Simulation summary

With r²SCAN, we obtain for VGa in P4/mmm an imaginary part of the interband dielectric function at 0.5 eV of 8.4, an imaginary part of the interband dielectric function at 0.75 eV of 12, an imaginary part of the interband dielectric function at 1 eV of 12, an imaginary part of the interband dielectric function at 1.25 eV of 13, an imaginary part of the interband dielectric function at 1.5 eV of 14 and an imaginary part of the interband dielectric function at 2 eV of 20.

With r²SCAN, we obtain for Sb<sub>3</sub>Zr<sub>4</sub> in I-43d an absorption cross section per particle volume (C<sub>abs</sub>/V) for a small sphere immersed in water, 400 to 700 nm of 16 μm²/μm³ and an absorption cross section per particle volume (C<sub>abs</sub>/V) for a small sphere immersed in water, 700 to 1350 nm of 6.1 μm²/μm³.

With r²SCAN, we obtain for the 193Ir Mössbauer spectrum of FeIrO<sub>4</sub> in P2/c an Ir Mössbauer isomer shift with respect to iridium metal of -0.26 mm/s.

Calculations on HgO<sub>5</sub>RuSr in P6<sub>3</sub>/m with HSE06 yield a theoretical bandgap of 2.4 eV.